DFT results

DFT (r2SCAN) gives GaAs (F-43m) with S on 3.12% of the As sites (6.9×10²⁰ cm⁻³) (periodic array of neutral dopants, at the undoped r2SCAN lattice, no spin-orbit coupling) (remark: the same calculation in HSE06 missed its lab check) a rigid-band blue shift of the absorption edge of the undoped host at the same electron density of 0.798 eV, an optical mass m_opt of the unperturbed host bands filled to the same electron concentration of 0.198 m₀ and an unscreened intraband plasma energy ħω_p of the dopant-free host with the Fermi level rigidly shifted to the same electron density of 2.19 eV.

HSE06 on r2SCAN geometries gives heavily doped Ge (Fd-3m) with Sb substituting for 1.85% of the host atoms (8.1×10²⁰ cm⁻³) (periodic array of neutral dopants, at the undoped r2SCAN lattice, no spin-orbit coupling, conduction band edge taken at L) (remark: this method missed its lab check) a rigid-band blue shift of the absorption edge of the undoped host at the same electron density of 0.502 eV, an optical mass m_opt of the unperturbed host bands filled to the same electron concentration of 0.176 m₀ and an unscreened intraband plasma energy ħω_p of the dopant-free host with the Fermi level rigidly shifted to the same electron density of 2.52 eV.

TASK on r2SCAN geometries predicts that Si-substituted InP (F-43m, 3.7% Si occupancy on the P site, 7.3×10²⁰ cm⁻³) (periodic array of neutral dopants, at the undoped r2SCAN+rVV10 lattice, no spin-orbit coupling) (remark: the same calculation in HSE06 missed its lab check) has an upward shift of the absorption onset energy of 0.229 eV, an optical effective mass of holes m*_opt of 0.510 m₀ and an intraband plasma frequency of 1.40 eV.

HSE06 on r2SCAN geometries gives InAs (F-43m) with Ge on 6.25% of the As sites (1.1×10²¹ cm⁻³) (periodic array of neutral dopants, at the undoped r2SCAN+rVV10 lattice, no spin-orbit coupling) (remark: this method missed its lab check) a BM shift (undoped host, RBA, same hole density p) of 0.592 eV, an optical effective mass m*_opt (undoped host, rigid bands, same hole concentration) of 0.477 m₀ and an unscreened Drude plasma frequency of the pure host with equivalent rigid-band hole doping of 1.79 eV.

LAK on r2SCAN geometries gives Te-substituted InAs (F-43m, 1.56% Te occupancy on the As site, 2.8×10²⁰ cm⁻³) (periodic array of neutral dopants, at the undoped r2SCAN+rVV10 lattice, no spin-orbit coupling) (remark: the same calculation in HSE06 missed its lab check) a rigid-band blue shift of the absorption edge of the undoped host at the same electron density of 1.153 eV, an optical mass m_opt of the unperturbed host bands filled to the same electron concentration of 0.242 m₀ and an unscreened intraband plasma energy ħω_p of the dopant-free host with the Fermi level rigidly shifted to the same electron density of 1.26 eV.

DFT (r2SCAN) gives SnO2 (P42/mnm) heavily doped with Mo to 1.1×10²¹ cm⁻³ (4.17% substitution of Sn) (periodic array of neutral dopants, at the undoped r2SCAN lattice, no spin-orbit coupling) (remark: the same calculation in HSE06 missed its lab check; dopant states pin the Fermi level, so the carrier count is an estimate) a rigid-band blue shift of the absorption edge of the undoped host at the same electron density of 0.328 eV, an optical mass m_opt of the unperturbed host bands filled to the same electron concentration of 0.256 m₀ and an unscreened intraband plasma energy ħω_p of the dopant-free host with the Fermi level rigidly shifted to the same electron density of 0.658 eV.

LAK on r2SCAN geometries gives heavily zinc-doped InAs (F-43m, 1.1×10²¹ dopant atoms/cm³ on 6.25% of the indium sites) (periodic array of neutral dopants, at the undoped r2SCAN+rVV10 lattice, no spin-orbit coupling) (remark: the same calculation in HSE06 missed its lab check) an upward shift of the absorption onset energy of 0.514 eV, an optical effective mass of holes m*_opt of 0.519 m₀ and an intraband plasma frequency of 1.72 eV.

LAK on r2SCAN geometries gives heavily niobium-doped In2O3 (Ia-3) with 6.25% indium-site substitution (1.9×10²¹ cm⁻³) (periodic array of neutral dopants, site beside 6 O, at the undoped r2SCAN lattice, site symmetry 2, no spin-orbit coupling) (remark: the same calculation in HSE06 missed its lab check; another form is close in energy, and other methods may prefer it) a rigid-band blue shift of the absorption edge of the undoped host at the same electron density of 1.680 eV, an optical mass m_opt of the unperturbed host bands filled to the same electron concentration of 0.463 m₀ and an unscreened intraband plasma energy ħω_p of the dopant-free host with the Fermi level rigidly shifted to the same electron density of 2.39 eV.